Simulation summary

A C_{O}-Sn_{Hf} pair in baddeleyite-type HfO2 (at the O site with 4 Hf neighbors (average distance 2.20 Å), spin moment 1 μB in the -1 charge state and 0 μB in the -2 charge state) was studied in DD-r2SCAN (remark: one charge is never the lowest (negative U); such values missed their lab check), where its energy released on relaxing charge state -1 from the equilibrium geometry of charge state -2 to its own equals 1.01 eV, its Huang–Rhys factor for lattice relaxation after the charge-state change -2 → -1, evaluated in charge state -1 equals 26, its effective phonon energy ħΩ in charge state -1, along the -1/-2 configuration coordinate equals 31 meV, its energy released on relaxing charge state -2 from the equilibrium geometry of charge state -1 to its own equals 1.02 eV, its Huang–Rhys factor for lattice relaxation after the charge-state change -1 → -2, evaluated in charge state -2 equals 26 and its effective phonon energy ħΩ in charge state -2, along the -1/-2 configuration coordinate equals 33 meV.